Calculated properties

Q: What does HSE06 ΔSCF give for a Si atom (bonded to 2 O at 1.62 Å and 2 Si at 2.32 to 2.35 Å; bonded to the added O; 1.0 Å into the Si from the interface) at interstitial O (charge 0; 0.3 Å into the Si from the interface) in a stack of (110)Si/SiO2 structure (remark: atoms' shifts narrowly missed their lab check; one small model of the interface; the frozen core made Si's shifts 12% too large in test molecules)?
A: The Si 2p binding energy shift with respect to the same atom without the defect is 0.53 eV.

Q: What does r²SCAN ΔSCF on HSE06 geometries give for a Si atom (bonded to 3 O at 1.62 to 1.64 Å and 1 Si at 2.32 Å; 1.4 Å from the defect's centre; 6.7 Å into the amorphous SiO2 from the other interface) at an O vacancy (charge 0; 6.2 Å into the amorphous SiO2 from the interface) in a stack of monoclinic-phase (001) HfO2 on top of a-SiO2 (remark: atoms' shifts narrowly missed their lab check; one small model of the interface; the frozen core made Si's shifts 12% too large in test molecules)?
A: The Si 2p binding energy shift with respect to the same atom without the defect is -0.81 eV.

Task: estimate the HSE06 ΔSCF result for a Si atom (bonded to 3 C at 1.89 to 1.95 Å and 1 Si at 2.51 Å; 1.5 Å from the defect's centre; 1.1 Å into the 4H-SiC from the interface) at an O vacancy (charge 0; 0.3 Å into the amorphous SiO2 from the interface) in a stack of 4H-SiC(1-100) with an overlayer of SiO2 (remark: atoms' shifts narrowly missed their lab check; one small model of the interface; the frozen core made Si's shifts 12% too large in test molecules).
Answer: Si 2p core-level shift (CLS) referenced to the average binding energy inside the 4H-SiC with the defect absent 0.05 eV

Task: estimate the r²SCAN ΔSCF on HSE06 geometries result for a Si atom (bonded to 3 N at 1.70 to 1.71 Å and 1 Sb at 2.62 Å; bonded to the added Sb; 4.7 Å into the amorphous Si3N4 from the other interface) at a Si dangling bond (backed by three N) with Sb in place of the Si (charge -2; 6.5 Å into the amorphous Si3N4 from the interface) in a stack of SiO2 on Si3N4 (remark: atoms' shifts narrowly missed their lab check; one small model of the interface; the defect has rebonded away from its first site; the frozen core made Si's shifts 12% too large in test molecules).
Answer: Si 2p binding energy shift with respect to the same atom without the defect -2.45 eV